Calculated properties

Calculations on the (10-10) surface of TaWCo4 intermetallic (space group #164) (film thickness 4.0 Å) with AM05 yield a net spin moment of 0.3 Bohr magnetons per atom. Calculations on Co3Ir3Cu2Al6 intermetallic (space group #6) with HSE06 yield a net spin moment of 0.5 Bohr magnetons per atom. Calculations on NiC4N2H8O4 (space group #12) with r2SCAN+rVV10 yield a net spin moment of 0.1 Bohr magnetons per atom. In experiments on Sr2IrO4 (I41/acd), the saturation moment per atom is 0.0071 μB (polycrystal, 5 K, weak ferromagnet, moment at 70 kOe, vibrating sample magnetometer). Calculations on Sr2IrO4 (space group I4/mmm) with MS-B86bl yield a net spin moment of 0.1 Bohr magnetons per atom. Calculations on the (100) surface of Fe2Pd8Au intermetallic (space group #12) (film thickness 13.2 Å) with r²SCAN yield a net spin moment of 0.9 Bohr magnetons per atom. With MS1, we obtain for the (11-20) surface of MnFe intermetallic (space group #166) (film thickness 6.1 Å) (remark: doubtful: the cells may be in different spin or electronic states, so their differences needn't come from the stated change) a net spin moment of 1.3 Bohr magnetons per atom. With GAM, we obtain for the (11-20) surface of CoPt3Ni3 intermetallic (space group #160) (film thickness 4.0 Å) a net spin moment of 0.9 Bohr magnetons per atom. With LDA, we obtain for an YFe2BSi(100) slab (space group #107) (film thickness 7.4 Å) a net spin moment of 0.6 Bohr magnetons per atom. With r²SCAN, we obtain for the (100) surface of strontium manganese nickel germanide (SrMnNiGe2) (space group #119) (film thickness 4.1 Å) a net spin moment of 0.8 Bohr magnetons per atom. Calculations on the (010) surface of manganese aluminum boride (MnAlB) (space group #12) (film thickness 5.8 Å) with r²SCAN yield a net spin moment of 0.7 Bohr magnetons per atom. With r2SCAN+rVV10, we obtain for a SrMnTeO6(11-20) slab (space group #149) (film thickness 10.2 Å) a net spin moment of 0.3 Bohr magnetons per atom. With HSE06, we obtain for a sheet of MnSbTe (space group #156) (layer count 2) a net spin moment of 1.0 Bohr magnetons per atom.